Relaxed structures from a DFT study of these cases:
- an N dangling bond (backed by three Ga) with O in place of the N near the interface of HfO2 on GaN(0001)
- an N dangling bond (backed by three Ga) near the interface of HfO2 on GaN(0001)

They can include metastable forms and reference structures, such as a clean host or a free molecule. Learned potentials proposed many of the starting structures, and made any amorphous part.

A periodic cell (Ga75H3Hf36N74O74), relaxed in r2SCAN:
262
Lattice="11.4785 0 0 -0.4415 11.47 0 0.3635 -0.1144 23.3649" pbc="T T T"
N 6.723 0.397 0.077
N 8.941 2.597 0.077
N 5.799 3.357 0.089
N 2.563 3.958 0.104
N 10.963 4.72 0.137
N 4.924 6.335 0.08
N 1.847 7.009 0.119
N 10.244 7.848 0.09
N 1.001 10.234 0.106
N 0.567 1.571 0.167
N 7.018 8.6 0.189
N 4.177 9.323 0.205
O 8.035 5.557 0.336
N 9.332 10.912 0.32
N 3.674 0.958 0.359
Ga 4.373 4.538 0.714
Ga 0.563 8.409 0.694
Ga 8.823 9.063 0.717
Ga 8.485 0.828 0.778
Ga 10.73 2.898 0.795
Ga 7.553 3.747 0.821
Ga 1.262 5.251 0.785
Ga 9.838 6.093 0.829
Ga 5.852 10.049 0.834
Ga 2.806 10.57 0.757
Ga 5.4 1.598 0.873
Ga 2.246 2.183 0.881
Ga 6.666 6.81 0.878
Ga 3.578 7.575 0.863
Ga -0.333 11.368 0.98
N 8.475 0.741 2.747
N 4.449 4.549 2.712
N 0.521 8.372 2.697
N 8.891 9.116 2.716
N 5.384 1.515 2.804
N 2.273 2.236 2.82
N 10.682 2.985 2.775
N 7.579 3.783 2.778
N 1.361 5.299 2.75
N 9.783 6.086 2.778
N 6.681 6.824 2.801
N 3.59 7.594 2.795
N 5.836 9.951 2.788
N 2.737 10.644 2.751
N -0.369 11.396 2.877
Ga 6.72 0.248 3.425
Ga 3.612 0.956 3.402
Ga 8.914 2.508 3.415
Ga 5.795 3.309 3.401
Ga 2.699 4.039 3.394
Ga 11.091 4.781 3.405
Ga 8.025 5.566 3.418
Ga 4.905 6.312 3.407
Ga 1.808 7.085 3.388
Ga 10.233 7.878 3.38
Ga 7.139 8.633 3.392
Ga 4.066 9.393 3.392
Ga 0.989 10.119 3.418
Ga 9.315 10.892 3.407
Ga 0.509 1.731 3.455
N 6.709 0.219 5.368
N 3.607 0.971 5.354
N 0.503 1.744 5.397
N 8.908 2.507 5.377
N 5.808 3.29 5.353
N 2.71 4.047 5.356
N 11.097 4.8 5.37
N 8.018 5.575 5.373
N 4.92 6.336 5.358
N 1.82 7.094 5.354
N 10.223 7.868 5.351
N 7.138 8.625 5.354
N 4.053 9.385 5.352
N 0.959 10.14 5.374
N 9.331 10.907 5.363
Ga 8.469 0.718 6.015
Ga 5.377 1.491 5.969
Ga 2.281 2.251 5.979
Ga 10.667 3.025 6.033
Ga 7.58 3.787 5.992
Ga 4.479 4.557 5.986
Ga 1.382 5.315 6.004
Ga 9.785 6.088 6.006
Ga 6.685 6.852 6.003
Ga 3.59 7.609 5.991
Ga 0.501 8.364 6.014
Ga 8.896 9.131 6.017
Ga 5.816 9.899 5.993
Ga 2.729 10.655 5.991
Ga 11.1 11.419 5.994
N 11.539 -0.031 7.949
N 5.388 1.479 7.909
N 2.283 2.256 7.926
N 7.589 3.784 7.945
N 4.491 4.559 7.93
N 5.808 9.896 7.946
N 2.721 10.661 7.94
N 8.471 0.708 7.968
N 10.675 3.034 8.007
N 1.384 5.319 7.973
N 9.78 6.088 7.972
N 6.679 6.861 7.965
N 3.583 7.611 7.956
N 0.49 8.368 7.975
N 8.895 9.141 7.978
Ga 3.622 0.986 8.536
Ga 5.809 3.261 8.531
Ga 2.731 4.035 8.547
Ga 6.694 0.201 8.586
Ga 0.536 1.737 8.597
Ga 8.895 2.49 8.584
Ga 11.098 4.834 8.64
Ga 8.005 5.581 8.582
Ga 4.909 6.342 8.595
Ga 1.823 7.107 8.607
Ga 10.198 7.868 8.646
Ga 7.129 8.648 8.635
Ga 4.048 9.395 8.592
Ga 0.944 10.169 8.564
Ga 9.357 10.914 8.642
N 6.701 0.192 10.533
N 3.644 0.997 10.461
N 5.814 3.244 10.458
N 2.766 4.027 10.486
N 7.98 5.577 10.533
N 4.031 9.406 10.549
N 0.936 10.188 10.5
N 0.566 1.754 10.572
N 8.894 2.472 10.555
N 4.881 6.346 10.563
N 1.799 7.108 10.594
N 10.185 7.869 10.607
N 7.117 8.669 10.59
N 9.378 10.923 10.609
N 11.106 4.848 10.654
Ga 2.372 2.256 11.13
Ga 10.673 3.019 11.076
Ga 7.548 3.773 11.051
Ga 4.529 4.518 11.125
Ga 1.471 5.269 11.143
Ga 6.67 6.885 11.146
Ga 0.467 8.44 11.123
Ga 2.708 10.707 11.085
Ga 8.442 0.659 11.175
Ga 5.397 1.482 11.161
Ga 3.568 7.647 11.193
Ga 11.579 -0.03 11.26
Ga 9.7 6.109 11.302
Ga 5.771 9.931 11.272
Ga 8.879 9.149 11.352
O 10.594 2.804 12.93
O 7.51 3.667 12.918
H 8.857 9.237 12.902
O 2.499 11.027 12.866
O 5.367 1.278 12.965
O 2.507 2.384 13.023
O 4.816 4.224 12.95
O 2.075 5.265 12.952
O 6.413 6.896 12.988
O 0.623 8.63 12.996
O 0.327 0.086 13.132
O 8.304 0.609 13.099
O 9.237 6.228 13.075
O 3.392 7.869 13.078
O 5.631 9.925 13.131
Hf 8.812 2.471 13.909
Hf 1.538 7.05 13.888
Hf 0.698 1.94 13.987
Hf 6.465 5.103 14.092
Hf 3.914 0.833 14.166
Hf 5.144 8.04 14.183
Hf 3.367 4.356 14.349
Hf 1.224 10.201 14.34
O 4.715 6.035 14.617
Hf 6.876 11.092 14.637
O 11.44 5.988 14.675
Hf 9.431 6.197 15.014
O 6.821 9.012 14.973
O 8.93 4.115 15.055
O 1.871 0.814 15.161
O 1.488 3.421 15.2
O 3.077 10.457 15.171
O 10.458 1.859 15.372
O 2.423 5.927 15.427
O 5.557 0.4 15.546
O 7.742 1.709 15.518
O 3.979 2.542 15.457
O 1.452 8.286 15.476
O 7.435 6.335 15.58
O 6.03 4.105 15.78
O 11.325 10.172 15.806
O 8.55 10.739 15.867
O 4.298 8.388 16.111
O 9.697 7.953 16.229
Hf 0.702 4.959 16.324
Hf 10.715 0.194 16.677
Hf 6.007 2.234 16.698
Hf 7.837 8.857 16.654
O 9.992 5.268 16.845
Hf 9.368 3.156 16.91
Hf 4.19 10.4 16.856
Hf 2.521 2.224 17.047
Hf 2.987 7.141 17.002
O 6.24 10.193 17.12
Hf -0.003 8.604 17.187
O 4.66 5.874 17.311
O 2.435 4.36 17.364
Hf 6.685 5.476 17.426
O 0.723 6.606 17.515
O 0.842 1.22 17.555
O 7.54 3.463 17.587
O 11.392 3.624 17.621
O 3.555 0.53 17.712
O 6.895 7.526 17.909
O 2.066 8.923 17.856
O 9.8 1.449 18.046
O 4.428 2.845 18.105
O 10.648 10.225 18.201
O 6.125 0.946 18.351
O 8.209 9.604 18.657
Hf 3.836 4.745 18.801
O 8.433 5.823 18.795
O 4.441 9.843 18.844
Hf 10.413 5.64 18.851
O 3.073 6.739 19.067
O 10.432 7.677 19.107
Hf 11.518 2.28 19.201
Hf 6.39 10.598 19.152
O 2.131 2.729 19.326
O 5.874 4.862 19.256
Hf 4.329 1.181 19.63
O 10.049 3.74 19.626
Hf 7.93 7.607 19.703
Hf 2.862 8.951 19.709
Hf 9.648 10.508 19.953
O 11.412 0.588 20.325
O 8.362 0.2 20.43
O 6.457 8.96 20.439
O 2.355 10.738 20.357
O 5.71 0.082 20.738
O 5.54 2.537 20.706
O 1.354 5.136 20.698
O 1.347 7.919 20.832
O 3.895 4.723 20.955
O 10.076 5.925 21.045
O 9.043 8.772 20.995
O 6.88 6.49 21.133
O 4.005 7.936 21.116
Hf 6.16 4.459 21.18
O 11.166 9.886 21.248
O 2.953 1.504 21.337
O 11.651 2.894 21.289
O 7.922 3.441 21.27
Hf 10.838 7.852 21.29
Hf 2.123 3.359 21.42
Hf 2.629 6.453 21.393
Hf 7.086 1.364 21.5
Hf 1.447 -0.044 21.621
Hf 9.948 3.973 21.657
Hf 5.794 8.032 22.028
H 3.997 0.949 22.706
H 9.802 10.796 22.674

A periodic cell (Ga75H3Hf36N74O74, charge +1, net moment 1 μB), relaxed in r2SCAN:
262
Lattice="11.4785 0 0 -0.4415 11.47 0 0.3635 -0.1144 23.3649" pbc="T T T"
N 6.715 0.403 0.072
N 8.933 2.599 0.085
N 5.791 3.361 0.083
N 2.553 3.961 0.102
N 10.945 4.717 0.138
N 4.919 6.332 0.074
N 1.818 7.001 0.094
N 10.229 7.847 0.092
N 0.975 10.238 0.116
N 0.549 1.565 0.177
N 6.988 8.594 0.167
O 8.013 5.565 0.343
N 9.307 10.91 0.313
N 3.655 0.969 0.374
N 4.1 9.346 0.354
Ga 4.363 4.528 0.711
Ga 0.546 8.405 0.698
Ga 8.816 9.06 0.71
Ga 8.48 0.841 0.783
Ga 10.719 2.9 0.809
Ga 7.544 3.749 0.825
Ga 1.242 5.249 0.774
Ga 9.821 6.09 0.832
Ga 3.531 7.501 0.841
Ga 5.894 10.083 0.788
Ga 2.707 10.641 0.847
Ga 5.384 1.609 0.87
Ga 2.222 2.199 0.889
Ga 6.646 6.8 0.906
Ga -0.367 11.37 0.988
N 8.453 0.743 2.745
N 4.432 4.554 2.708
N 1.344 5.306 2.742
N 0.502 8.378 2.697
N 8.865 9.119 2.705
N 5.798 9.95 2.74
N 5.364 1.523 2.799
N 2.252 2.245 2.825
N 10.665 2.988 2.781
N 7.563 3.787 2.778
N 9.766 6.088 2.777
N 6.662 6.829 2.81
N 3.572 7.601 2.772
N 2.706 10.659 2.794
N -0.394 11.399 2.882
Ga 6.695 0.256 3.416
Ga 3.594 0.981 3.423
Ga 8.897 2.512 3.422
Ga 5.781 3.316 3.405
Ga 2.68 4.048 3.398
Ga 11.076 4.786 3.41
Ga 8.014 5.566 3.427
Ga 4.885 6.313 3.412
Ga 1.784 7.088 3.389
Ga 10.211 7.88 3.382
Ga 7.117 8.637 3.39
Ga 4.038 9.394 3.402
Ga 0.949 10.121 3.442
Ga 9.291 10.894 3.413
Ga 0.49 1.735 3.466
N 10.207 7.875 5.348
N 7.118 8.635 5.345
N 4.038 9.389 5.35
N 6.691 0.219 5.355
N 3.592 0.98 5.364
N 0.489 1.748 5.402
N 8.892 2.511 5.378
N 5.793 3.296 5.352
N 2.695 4.054 5.356
N 11.083 4.806 5.371
N 8.003 5.582 5.375
N 4.902 6.342 5.356
N 1.807 7.101 5.35
N 0.94 10.145 5.386
N 9.314 10.912 5.363
Ga 8.452 0.722 6.016
Ga 5.365 1.497 5.973
Ga 2.265 2.261 5.99
Ga 10.653 3.031 6.039
Ga 7.566 3.793 5.997
Ga 4.464 4.561 5.991
Ga 1.368 5.321 6.009
Ga 9.772 6.093 6.011
Ga 6.669 6.858 6.003
Ga 3.573 7.613 5.999
Ga 0.485 8.367 6.022
Ga 8.88 9.136 6.02
Ga 5.799 9.904 5.999
Ga 2.712 10.663 5.999
Ga 11.081 11.426 6.005
N 5.379 1.485 7.909
N 2.274 2.264 7.932
N 7.579 3.791 7.947
N 4.481 4.565 7.933
N 5.796 9.902 7.945
N 2.711 10.668 7.943
N 11.529 -0.024 7.955
N 8.46 0.714 7.966
N 10.666 3.04 8.008
N 1.375 5.327 7.975
N 9.771 6.095 7.974
N 6.668 6.868 7.962
N 3.572 7.617 7.958
N 0.48 8.373 7.978
N 8.884 9.146 7.976
Ga 3.614 0.994 8.541
Ga 5.8 3.267 8.535
Ga 6.685 0.208 8.588
Ga 0.526 1.744 8.603
Ga 8.887 2.497 8.585
Ga 2.722 4.043 8.554
Ga 11.09 4.841 8.644
Ga 7.996 5.588 8.583
Ga 4.899 6.348 8.598
Ga 1.812 7.113 8.615
Ga 7.119 8.654 8.636
Ga 4.037 9.401 8.596
Ga 0.934 10.175 8.57
Ga 9.346 10.919 8.644
Ga 10.188 7.874 8.65
N 6.696 0.198 10.532
N 3.641 1.006 10.466
N 5.809 3.25 10.461
N 2.761 4.036 10.492
N 7.975 5.584 10.533
N 4.025 9.413 10.55
N 0.93 10.195 10.506
N 0.562 1.762 10.577
N 8.891 2.48 10.556
N 4.876 6.352 10.565
N 1.794 7.115 10.6
N 10.181 7.878 10.61
N 7.112 8.675 10.589
N 9.374 10.929 10.608
N 11.103 4.855 10.656
Ga 2.368 2.265 11.133
Ga 10.671 3.027 11.08
Ga 7.545 3.78 11.05
Ga 4.526 4.525 11.128
Ga 6.666 6.891 11.145
Ga 0.462 8.447 11.13
Ga 2.704 10.716 11.086
Ga 8.44 0.667 11.167
Ga 5.395 1.488 11.166
Ga 1.466 5.277 11.153
Ga 3.564 7.654 11.194
Ga 11.574 -0.021 11.264
Ga 9.698 6.115 11.3
Ga 5.766 9.938 11.268
Ga 8.872 9.156 11.353
O 10.601 2.813 12.936
O 7.514 3.676 12.919
H 8.848 9.244 12.904
O 2.501 11.04 12.867
O 5.381 1.279 12.973
O 2.51 2.399 13.03
O 4.82 4.23 12.954
O 2.077 5.277 12.965
O 6.413 6.899 12.989
O 0.63 8.638 13.005
O 0.33 0.1 13.138
O 8.314 0.617 13.088
O 9.248 6.228 13.075
O 3.396 7.875 13.082
O 5.63 9.933 13.127
Hf 8.815 2.478 13.903
Hf 1.552 7.065 13.902
Hf 0.707 1.953 13.991
Hf 6.471 5.108 14.093
Hf 3.921 0.837 14.169
Hf 5.146 8.041 14.182
Hf 1.227 10.216 14.336
Hf 3.374 4.367 14.351
O 4.723 6.038 14.627
Hf 6.873 11.102 14.608
O 11.457 5.997 14.685
Hf 9.445 6.197 15.009
O 6.819 9.021 14.963
O 8.938 4.117 15.061
O 1.882 0.824 15.163
O 1.499 3.427 15.228
O 3.082 10.456 15.169
O 10.463 1.871 15.383
O 2.438 5.946 15.449
O 7.735 1.704 15.496
O 3.993 2.548 15.46
O 1.447 8.298 15.496
O 5.563 0.392 15.551
O 7.449 6.336 15.572
O 6.041 4.111 15.791
O -0.15 10.185 15.803
O 8.551 10.749 15.861
O 4.297 8.383 16.12
O 9.714 7.959 16.224
Hf 0.721 4.979 16.334
Hf 7.852 8.868 16.626
Hf 10.715 0.201 16.675
Hf 6.024 2.229 16.694
O 10.018 5.273 16.842
Hf 9.393 3.166 16.909
Hf 4.194 10.398 16.852
Hf 2.532 2.232 17.043
Hf 3.009 7.145 17.038
O 6.243 10.17 17.131
Hf 0.013 8.614 17.17
O 4.677 5.888 17.34
O 2.451 4.384 17.389
Hf 6.711 5.465 17.418
O 0.847 1.235 17.551
O 7.56 3.444 17.58
O 0.74 6.614 17.558
O 3.554 0.524 17.703
O 11.412 3.656 17.656
O 6.942 7.513 17.887
O 2.088 8.919 17.884
O 9.816 1.455 18.052
O 4.438 2.835 18.105
O 10.677 10.225 18.205
O 6.124 0.932 18.357
O 8.237 9.599 18.642
Hf 3.872 4.722 18.803
O 8.455 5.783 18.787
Hf 10.443 5.611 18.859
O 4.442 9.864 18.856
O 10.36 7.659 19.121
Hf 6.405 10.58 19.144
Hf 11.532 2.276 19.2
O 5.904 4.827 19.249
O 3.159 6.781 19.154
O 2.161 2.704 19.33
Hf 4.318 1.14 19.62
O 10.058 3.722 19.64
Hf 8.018 7.601 19.636
Hf 2.877 8.99 19.74
Hf 9.664 10.5 19.949
O 11.397 0.597 20.344
O 2.346 10.784 20.34
O 8.368 0.176 20.422
O 6.481 8.904 20.389
O 5.715 0.05 20.746
O 5.538 2.506 20.704
O 1.371 5.142 20.669
O 1.342 7.922 20.809
O 3.916 4.722 20.958
O 9.046 8.779 21.013
O 10.098 5.909 21.055
O 6.934 6.443 21.104
Hf 6.182 4.397 21.165
O 11.184 9.884 21.245
O 11.682 2.901 21.297
O 7.935 3.397 21.263
Hf 2.646 6.464 21.339
Hf 10.838 7.849 21.295
O 3.999 8.072 21.289
O 2.957 1.505 21.368
Hf 2.152 3.364 21.407
Hf 7.092 1.334 21.482
Hf 1.43 -0.018 21.628
Hf 9.964 3.957 21.663
Hf 5.909 7.918 21.964
H 3.959 0.948 22.718
H 9.779 10.801 22.666

A periodic cell (Ga75H3Hf36N74O74), relaxed in HSE06:
262
Lattice="11.4785 0 0 -0.4415 11.47 0 0.3635 -0.1144 23.3649" pbc="T T T"
N 6.721 0.407 0.089
N 8.939 2.602 0.096
N 5.795 3.369 0.101
N 2.562 3.966 0.116
N 4.915 6.354 0.104
N 1.844 7.014 0.144
N 10.239 7.852 0.101
N 0.993 10.24 0.121
N 0.566 1.58 0.187
N 10.957 4.722 0.154
N 7.013 8.607 0.202
N 4.172 9.331 0.221
N 9.33 10.918 0.336
N 3.667 0.967 0.366
O 8.026 5.568 0.364
Ga 4.371 4.549 0.723
Ga 0.556 8.414 0.705
Ga 8.822 9.069 0.729
Ga 8.483 0.834 0.792
Ga 10.727 2.903 0.813
Ga 7.55 3.754 0.83
Ga 1.258 5.254 0.799
Ga 9.832 6.098 0.84
Ga 5.848 10.056 0.846
Ga 2.799 10.581 0.767
Ga 5.394 1.607 0.879
Ga 2.244 2.19 0.896
Ga 6.66 6.82 0.896
Ga 3.572 7.587 0.885
Ga -0.336 11.375 0.992
N 4.445 4.557 2.721
N 0.517 8.378 2.708
N 8.887 9.122 2.727
N 8.471 0.748 2.758
N 5.38 1.523 2.809
N 2.27 2.244 2.832
N 10.678 2.991 2.789
N 7.574 3.789 2.787
N 1.357 5.305 2.761
N 9.78 6.091 2.788
N 6.676 6.833 2.815
N 3.585 7.603 2.812
N 5.832 9.958 2.797
N 2.733 10.652 2.76
N -0.372 11.403 2.888
Ga 6.715 0.256 3.431
Ga 3.609 0.963 3.408
Ga 8.909 2.515 3.422
Ga 5.792 3.316 3.405
Ga 2.696 4.047 3.402
Ga 11.086 4.787 3.413
Ga 8.022 5.572 3.424
Ga 4.9 6.319 3.416
Ga 1.803 7.091 3.396
Ga 10.229 7.884 3.387
Ga 7.135 8.641 3.4
Ga 4.062 9.402 3.4
Ga 0.985 10.126 3.424
Ga 9.312 10.898 3.414
Ga 0.506 1.737 3.463
N 6.705 0.226 5.372
N 3.604 0.977 5.359
N 0.5 1.75 5.403
N 8.904 2.513 5.383
N 5.804 3.296 5.357
N 2.707 4.053 5.362
N 11.093 4.806 5.377
N 8.015 5.581 5.378
N 4.917 6.341 5.366
N 1.817 7.1 5.361
N 10.22 7.874 5.356
N 7.134 8.632 5.36
N 4.05 9.392 5.359
N 0.957 10.147 5.379
N 9.327 10.914 5.368
Ga 8.465 0.725 6.017
Ga 5.374 1.498 5.972
Ga 2.279 2.257 5.981
Ga 10.663 3.031 6.035
Ga 7.576 3.794 5.995
Ga 4.476 4.563 5.99
Ga 1.379 5.321 6.006
Ga 9.781 6.094 6.008
Ga 6.682 6.858 6.005
Ga 3.586 7.615 5.993
Ga 0.498 8.37 6.016
Ga 8.893 9.137 6.019
Ga 5.812 9.906 5.996
Ga 2.726 10.662 5.994
Ga 11.097 11.424 5.995
N 11.537 -0.025 7.949
N 5.385 1.485 7.911
N 2.281 2.261 7.927
N 7.585 3.791 7.948
N 4.489 4.564 7.933
N 5.804 9.902 7.946
N 2.719 10.668 7.942
N 8.468 0.715 7.969
N 10.671 3.039 8.008
N 1.381 5.325 7.974
N 9.777 6.094 7.973
N 6.677 6.865 7.966
N 3.581 7.617 7.957
N 0.488 8.374 7.974
N 8.893 9.147 7.977
Ga 3.619 0.992 8.536
Ga 5.806 3.266 8.532
Ga 2.728 4.041 8.544
Ga 6.691 0.207 8.583
Ga 0.533 1.742 8.592
Ga 8.892 2.497 8.581
Ga 11.095 4.84 8.636
Ga 8.003 5.587 8.582
Ga 4.906 6.347 8.592
Ga 1.821 7.113 8.604
Ga 10.197 7.874 8.64
Ga 7.126 8.653 8.63
Ga 4.045 9.4 8.591
Ga 0.942 10.175 8.561
Ga 9.355 10.919 8.636
N 6.698 0.195 10.529
N 3.641 1.003 10.46
N 5.812 3.248 10.459
N 2.761 4.032 10.482
N 7.978 5.582 10.532
N 4.029 9.411 10.547
N 0.935 10.194 10.496
N 0.564 1.76 10.565
N 8.89 2.478 10.552
N 11.103 4.852 10.647
N 4.878 6.35 10.559
N 1.798 7.113 10.587
N 10.188 7.875 10.598
N 7.114 8.671 10.583
N 9.378 10.931 10.6
Ga 7.546 3.78 11.049
Ga 2.368 2.262 11.123
Ga 10.671 3.023 11.066
Ga 4.524 4.523 11.117
Ga 1.467 5.276 11.133
Ga 6.666 6.888 11.143
Ga 0.468 8.446 11.116
Ga 2.706 10.713 11.083
Ga 8.441 0.664 11.163
Ga 5.394 1.484 11.159
Ga 3.565 7.651 11.188
Ga 11.579 -0.024 11.251
Ga 9.701 6.117 11.294
Ga 8.878 9.154 11.334
Ga 5.771 9.933 11.263
O 10.592 2.791 12.916
O 7.51 3.681 12.919
O 4.795 4.226 12.944
O 2.056 5.274 12.946
H 8.855 9.245 12.889
O 2.498 11.029 12.865
O 5.361 1.27 12.962
O 2.496 2.392 13.017
O 6.406 6.892 12.985
O 0.632 8.632 12.989
O 0.33 0.089 13.121
O 8.304 0.614 13.086
O 9.264 6.243 13.067
O 3.394 7.866 13.073
O 5.643 9.919 13.123
Hf 8.811 2.473 13.897
Hf 1.537 7.056 13.89
Hf 0.693 1.941 13.981
Hf 6.434 5.099 14.086
Hf 3.909 0.833 14.166
Hf 5.142 8.042 14.181
Hf 3.342 4.353 14.337
Hf 1.22 10.21 14.334
O 4.702 6.037 14.612
Hf 6.87 11.096 14.615
O 11.441 6 14.687
O 8.978 4.105 15.045
Hf 9.43 6.199 15.004
O 6.81 9.02 14.985
O 1.866 0.817 15.149
O 1.48 3.425 15.196
O 3.07 10.47 15.173
O 10.455 1.851 15.362
O 2.417 5.926 15.423
O 5.558 0.394 15.546
O 7.73 1.713 15.492
O 3.968 2.538 15.453
O 1.444 8.295 15.472
O 7.433 6.296 15.557
O 6.015 4.099 15.778
O 11.32 10.176 15.8
O 8.536 10.754 15.868
O 4.283 8.392 16.104
O 9.684 7.956 16.225
Hf 0.7 4.964 16.326
Hf 10.719 0.198 16.677
Hf 6.014 2.234 16.693
Hf 7.838 8.89 16.662
O 9.984 5.278 16.848
Hf 9.379 3.162 16.896
Hf 4.183 10.397 16.859
Hf 2.527 2.228 17.046
Hf 2.982 7.137 17.003
O 6.225 10.183 17.144
Hf -0.006 8.599 17.173
O 4.657 5.879 17.32
O 2.437 4.358 17.358
Hf 6.682 5.474 17.414
O 0.734 6.61 17.5
O 0.841 1.233 17.55
O 7.546 3.464 17.565
O 11.379 3.637 17.626
O 3.551 0.534 17.717
O 6.913 7.518 17.887
O 2.065 8.91 17.859
O 9.806 1.46 18.034
O 4.424 2.84 18.106
O 10.628 10.218 18.188
O 6.12 0.944 18.352
O 8.194 9.6 18.67
Hf 3.835 4.745 18.803
O 8.418 5.819 18.814
Hf 10.387 5.639 18.855
O 4.42 9.859 18.854
O 3.066 6.729 19.073
O 10.457 7.668 19.109
Hf 11.518 2.281 19.2
O 5.874 4.85 19.246
Hf 6.376 10.593 19.166
O 2.123 2.753 19.334
Hf 4.345 1.181 19.62
O 10.06 3.741 19.642
Hf 7.899 7.607 19.706
Hf 2.854 8.933 19.717
Hf 9.644 10.498 19.951
O 11.413 0.576 20.309
O 8.362 0.191 20.435
O 6.439 8.947 20.441
O 2.332 10.702 20.38
O 5.718 0.087 20.74
O 5.553 2.53 20.708
O 1.361 5.128 20.767
O 1.351 7.905 20.855
O 3.906 4.719 20.955
O 9.039 8.752 20.98
O 10.084 5.918 21.051
O 6.858 6.487 21.143
O 4 7.933 21.13
Hf 6.168 4.448 21.166
O 2.951 1.487 21.327
O 11.654 2.874 21.296
O 7.93 3.43 21.285
Hf 10.836 7.843 21.291
O 11.145 9.883 21.261
Hf 2.126 3.349 21.429
Hf 2.637 6.447 21.426
Hf 7.095 1.362 21.506
Hf 1.44 -0.052 21.62
Hf 9.965 3.966 21.669
Hf 5.784 8.03 22.049
H 3.979 0.96 22.714
H 9.805 10.797 22.692
